DFT results

dried amorphous SiO2, with strained, exposed Si and 1.4 free OH per nm², reaction AsH3 → AsH2* + H* (with the H going to the surface's O, opening one of the surface's Si-O bonds), 1.45 nm² cell, gas at 10 Pa by transition-state theory on rev-vdW-DF2//r2SCAN+rVV10 (remark: this method missed its lab check on sticking probabilities; one patch of a glass that a learned potential made; the slab has a lower form) -> log10 of the net rate per site in s⁻¹ at 150 °C, ignoring competing reactions -6.8, log10 of the net rate per site in s⁻¹ at 250 °C, ignoring competing reactions -5.3, log10 of the net rate per site in s⁻¹ at 350 °C, ignoring competing reactions -4.2, log10 of the net rate per site in s⁻¹ at 450 °C, ignoring competing reactions -4.0
gas-phase reaction TeMe2 + H2O → TeMe(OH) + CH4 by r2SCAN-D4//PBE0-D3(BJ) (remark: not checked against measurements; the barrier from the reactants' complex may be much higher) -> H_TS − ΣH(separated reactants) at 298 K, one step 226.7 kJ mol⁻¹
amorphous In-Ga-Zn oxide (In:Ga:Zn = 1:1:4), O atom (bonded to 1 In, 2 Ga and 1 Zn; 2.76 Å from the defect) at an O vacancy (charge 0; the missing O was bonded to 1 Ga and 3 Zn; nearest metals Zn at 1.5 Å, Ga at 1.6 Å, Zn at 2.2 Å, Zn at 2.6 Å and Zn at 2.8 Å) by r²SCAN (remark: such values missed their lab check; a learned potential made the glass; includes a lasting rearrangement of the glass) -> oxygen-17 quadrupolar coupling C_Q -1.07 MHz, η_Q 0.48
ferroelectric orthorhombic (Pca2_1) Hf0.5Zr0.5O2(001) sandwiched between short-circuited Si-terminated CoSi2(001) electrodes, 10 cation planes across the film, ordered alloy configuration, misfit taken up by straining the fluorite-type CoSi2, abrupt single-domain approximation, P measured from cubic fluorite by PBEsol with a finer k-mesh on r2SCAN+rVV10 geometries (remark: the same calculation in HSE06 missed its lab check; the electrode is strained by up to 5.1%) -> n-type SBH (polarization away from the interface) 1.28 eV, φ_Bn at the interface where P points from the film into the electrode 1.26 eV, hole SBH at the interface on the tail side of the polarization vector 2.74 eV, hole barrier height for polarization directed toward the interface 2.76 eV
amorphous In-Ga-Zn-O (In:Ga:Zn = 1:3:2), O atom (bonded to 2 Ga and 1 Zn; 3.52 Å from the defect) at an O vacancy holding one H (charge +1; as H on metal; the missing O was bonded to 1 In, 1 Ga and 1 Zn; nearest metals Zn at 1.8 Å, In at 2.2 Å, Ga at 2.7 Å, Zn at 3.3 Å and Zn at 3.7 Å) by r²SCAN (remark: such values missed their lab check; a learned potential made the glass) -> oxygen-17 quadrupolar coupling C_Q 5.05 MHz, η_Q 0.47
Mo(110), with half a layer of O in threefold hollows (2×1), surface Mo atom (bonded to H, O and 10 Mo; 1.2 Å below the adsorbate-free surface's top heavy atom) beside reacted HexSH (split into C6H13S (on Mo) and H (on Mo)), coverage 0.89 per nm² by r2SCAN ΔSCF on r2SCAN+rVV10 geometries (remark: its lab check passed, but had no case like this; other products may be lower) -> molybdenum 3d5/2 electron binding energy below the Fermi level after calibration against a single experimental peak 228.07 eV, ΔBE(Mo 3d5/2) vs. the substrate peak 0.17 eV, Mo 3d5/2 CLS in the initial-state approximation, relative to the substrate peak 0.27 eV, final-state contribution to the Mo 3d5/2 core-level shift relative to the substrate peak -0.10 eV
gaseous FeH2(CO), name: carbonyldihydridoiron by ωB97X-D3(BJ) (remark: a ground state's spin is unsure) -> Fe–H distance (center to ligand) 1.637 angstrom, internuclear separation R(Fe–C) 2.113 angstrom, narrowest C–Fe–H angle 112 deg, widest C–Fe–H angle 113 deg, bond angle ∠(H–Fe–H) 136 deg
SrF2⁻(g) → SrF⁻(g) + F(g) by ωB97M-V//ωB97X-D3(BJ) (remark: not checked against measurements) -> ΔE_diss(0 K) 5.62 eV
CH3C(C)CCH3 on Ru(0001) by rev-vdW-DF2 -> net Bader charge of the adsorbate -0.73 e, change in work function due to adsorption of one adsorbate per 1.02 nm² -0.78 eV, highest harmonic wavenumber of the adsorbate 3027 cm^-1
polar Pca2₁ phase of Hf0.5Zr0.5O2 with 6.25 cat.% Y and compensating vacancies on 1.56% of O sites, polar-phase (001) in-plane lattice, ε_∥ = -1%, this phase in its lowest-energy epitaxial orientation, single quasirandom Hf15Zr15Y2O63 supercell by PBEsol (remark: not checked against measurements) -> shortest lattice parameter of the pseudocubic cell 4.999 angstrom, middle pseudocubic lattice parameter 5.119 angstrom, longest pseudocubic axis 5.201 angstrom
3C polytype of SiC (F-43m) with indium substituting for 6.25% of the carbon at a dopant density of 3.0×10²¹ cm⁻³, regularly spaced neutral dopants, constrained to the pristine r2SCAN cell, no SO coupling by r²SCAN (remark: not checked against measurements; the valence band edge is ill-defined) -> calculated mean energy of the In p level in the gap (above the valence band edge) 1.35 eV, calculated bottom of the In p level in the gap (above the valence band edge) 0.89 eV, calculated top of the In p level in the gap (above the valence band edge) 1.81 eV, occupancy of the In p level in the band gap 86 %, share on In of the In p level in the gap 31 %
amorphous HfO2 with 6.7 OH per 100 Å² of surface, reaction HfCl4 → HfCl3* + Cl* at a full inhibitor layer of trimethoxy(phenyl)silane (bound by SiPh(OMe)3 + H* → SiC8H11O2* + CH4O; 2.5 per nm²), lateral cell area 1.19 nm², under 10 Pa of gas by transition-state theory on optB88-vdW//r2SCAN+rVV10 (remark: not checked against measurements; an unconfirmed saddle; one patch of a glass that a learned potential made; with estimated vibrations) -> log10 of the forward rate constant from the adsorbed state (s⁻¹) at 250 °C -6.4
nitrogen atom adsorbed on the Si termination of TaSi2(10-12), lowest-energy site at a coverage of 1.0 N/nm² by rev-vdW-DF2 -> perpendicular height of nitrogen measured from the outermost atoms of the clean surface -0.18 angstrom, nearest-neighbor N–Si distance 1.75 angstrom, nearest-neighbor N–Ta distance 2.01 angstrom, Bader charge on N -1.63 e
O at the Σ13 (510)[001] symmetric tilt grain boundary in fcc Cu, interstitial, 1.02 solute atoms per nm² by LAK + Landauer transport (remark: the same calculation in r2SCAN missed its lab check on pure metals' clean boundaries; may not be converged) -> solute-induced increase in specific grain boundary resistance 0.118 fΩ m², specific resistance 0.233 fΩ m², mean electron reflectance 20.8 %, Landauer conductance divided by cross-sectional area 0.8912 ×10¹⁵ S/m²
polar Pca2₁ phase of ZrO2 with 3.12 cat.% Mg and compensating vacancies on 1.56% of O sites, (111) film, -3% biaxial strain, Zr31MgO63 SQS cell, homogeneous polarization switching via the tetragonal phase by HSE06 on r2SCAN+rVV10 geometries (remark: not checked against measurements; the tetragonal structure is distorted; the reversed state isn't stable) -> E_b to reach the tetragonal phase 16.7 meV per formula unit
reaction Al(acac)(CH3)* → Al(acac)* + CH3* on Rh(111), acac: acetylacetonate by harmonic transition-state theory on rev-vdW-DF2 (remark: this method missed its lab check on barriers) -> log10 of the forward rate coefficient in s⁻¹ at 200 °C 5.5, log10 of the forward rate coefficient in s⁻¹ at 300 °C 6.7, log10 of the forward rate coefficient in s⁻¹ at 400 °C 7.5, log₁₀(k_−1/s⁻¹), reverse step, per site with θ = 1 for each reacting adsorbate, T = 300 °C 8.0
transition state of the gas-phase reaction MoCl5 + cyclo[NHSiH2NHSiH2] → Mo(cyclo[NSiH2NHSiH2])Cl4 + HCl, doublet path; second reactant: a molecular model of a silazane ring of two Si; surface modeled: silicon nitride by ωB97X-D3(BJ) -> forming H–Cl bond length 1.44 angstrom, Mayer bond index for the forming H-Cl bond 0.67
La3Ge3Cl2 [C2/m, #12], r²SCAN geometry, b < c < a setting by HSE06 + Boltzmann transport with a constant mean free path (remark: the same calculation in r2SCAN missed its lab check; without dispersion, so weakly bound layers or chains may lie too far apart; the mean Hall coefficient's sign depends on the scattering that is assumed; so anisotropic that a polycrystal's value can lie far from the mean) -> 295 K ordinary Hall coeff. (low field, avg. over directions, − for electrons, + for holes) 11.9 ×10⁻¹⁰ m³/C
CrB-type VB [Cmcm] by HSE06 (remark: not checked against measurements) -> a-axis ρ₀λ figure of merit in the constant-mean-free-path approximation 19.6 ×10⁻¹⁶ Ω m², product of bulk resistivity and electron mean free path for current along b, with constant mean free path 13.2 ×10⁻¹⁶ Ω m², product of bulk resistivity and electron mean free path for current along c, with constant mean free path 12.5 ×10⁻¹⁶ Ω m², product of bulk resistivity and electron mean free path, averaged over current directions, with constant mean free path 14.5 ×10⁻¹⁶ Ω m²
single Ge_Si defect 6.1 Å beneath the Si-terminated CoSi2(111) surface by r2SCAN+rVV10 on rescaled rev-vdW-DF2 geometries (remark: the same calculation in rev-vdW-DF2 missed its lab check on pure metals; the thin clean slab is slightly more stable with its upper planes slid) -> E_f(Ge_Si) with respect to solid Ge and Si 0.72 eV
polar o-HfO2 co-doped with cation-site Al (3.12%) and anion-site F (1.56%), unstressed, one Hf31AlO63F SQS, uniform polarization inversion, polar → tetragonal → reversed polar by r2SCAN+rVV10 (remark: this method missed its lab check; the tetragonal structure is distorted; real films switch at far lower fields) -> intrinsic E_c from the steepest slope of the path (forward) 20.8 MV/cm, intrinsic coercive field from max. dE/dP along the path, backward switching 19.8 MV/cm
Si(100)-(2×1), with one OH and one H on each dimer, and every OH on the same side of the row, band of the O-H stretch of OH bonded to Si (one mode per cell) at the reacting site after the step O-H* + MoO2Cl2 → O-MoO2Cl* + HCl, 1.2 nm² cell by rev-vdW-DF2 (remark: the product may have lower forms) -> average bond length for the stretching mode 0.974 angstrom
the gas-phase dissociative ionization e⁻ + CMe2 → CMe⁺ + CH3 + 2 e⁻ by B2GP-PLYP-D3(BJ)//ωB97X-D3(BJ) (remark: not checked against measurements; a ground state's spin is unsure) -> thermochemical threshold at 0 K 11.93 eV
isolated Ag atom on substrate-free 1H-WSe2 single layer with two side-by-side through-thickness Se divacancies by r2SCAN+rVV10 (remark: this method missed its lab check) -> E_bind at the most favourable binding site, free-atom reference, positive when bound 2.68 eV, transition-state energy relative to the isolated atom, for passage through the sheet -0.68 eV, energy at the most stable site relative to bulk Ag 0.49 eV, energy change on moving one Ag atom from the bulk to the transition state for crossing the sheet 2.49 eV, energy of the lowest-energy site referenced to the adatom on the pristine sheet -1.97 eV, ΔE_TS for passing through the sheet (ref. adatom on pristine sheet) 0.03 eV